First-principles data

[DFT (PBEsol)] Ca₂PdAu (110) (space group Fm3̄m), t_film = 10.0 Å: calculated bandgap energy = 0.0 eV
[DFT (PBEsol)] Ir₃Co (100) (space group I4/mmm), t_film = 7.5 Å: net magnetization = 0.5 μB per atom
[hybrid DFT (HSE06)] Cu4Cd2Si2Te5S3 (space group P1): average distance d_avg from Te to the 4 nearest atoms = 2.632 Å
[DFT (r2SCAN)] MgScInS₄ (space group Imma), Te_S (next to 1 In, 1 Mg and 2 Sc), substituted fraction x = 1/16: substitutional energy = 1.5 eV
[hybrid DFT (HSE06)] BaMnIrAs₂ (100) (space group I4̄m2), t_film = 5.9 Å (remark: not the ground state): density of states N(E) averaged over approximately EF ± 0.2 eV = 0.270 states/eV per atom, spin polarisation in the vicinity of the Fermi level = 39.23 %, largest local magnetic moment (spin contribution) = 4.140 Bohr magnetons
[r2SCAN+rVV10] WCo₅Pt₆ (010) (space group Cmmm), t_film = 5.7 Å: density of states N(E) averaged over approximately EF ± 0.2 eV = 0.749 states/eV per atom, spin polarisation in the vicinity of the Fermi level = -48.39 %, largest local magnetic moment (spin contribution) = 2.159 Bohr magnetons
[r2SCAN+SOC] Zr₃NbCu₂ (space group P4/mmm), v_Nb×, supercell size: 24 atoms, reference: pure elements: energy of formation = 1.5 eV
[DFT (r2SCAN)] LaIn2BiSe4 (space group P2/m), neutral Se vacancy (next to 2 Bi, 3 In and 1 La), 32-atom cell: average outward displacement of the defect's nearest neighbors = -0.060 Å, largest atomic shift in the host crystal = 0.464 Å
[HSE03] Ag₂AlBSe₄ (space group I4̄): calculated smallest valence-to-conduction band gap at the same k-point = 2.259 eV
[DFT (PBEsol)] TiPd₂Sn, (100) slab, ~8 Å thick ({110} of the parent tetragonal lattice), outermost Pd replaced by Ni: average nearest-neighbor distance = 2.564 Å, vertical height h between the lowest and highest atoms = 6.657 Å, dNN between a substituted site and the rest of the film = 2.369 Å
[HISS] ZrTiI4, Ta substituting for Zr in a sheet, 1 in 6 (remark: doubtful): IP = 4.5 eV
[vdW-DF3-opt1] Sr₂Rh₃CuGa₄ (space group P4̄m2), Hᵢ×, supercell size: 30 atoms, reference: pure elements (remark: doubtful: it includes the strain energy of another functional's geometry): energy of formation = 0.0 eV
[PBEsol+DMFT] VPdAu (space group C2/c): highest long-lived on-site d-electron moment in the paramagnetic (PM) phase = 0.793 Bohr magnetons, maximum instantaneous local moment of a d shell = 2.179 Bohr magnetons, quasiparticle mass enhancement = 1.687
[DFT (r2SCAN)] MoBiF₆ (space group R3̄), v_Bi×, supercell of 32 atoms: average outward displacement of the defect's nearest neighbors = 0.263 Å, largest atomic shift in the host crystal = 0.265 Å
[DFT (r2SCAN)] Ni₂AuInSb (112̄0) (space group P3m1), t_film = 8.5 Å: surface formation energy = 1.0 J m-2
[DFT (PBEsol)] HgBa₂CuO₄ (space group P4/mmm): density of states N(E) averaged over approximately EF ± 0.4 eV = 0.107 states/eV per atom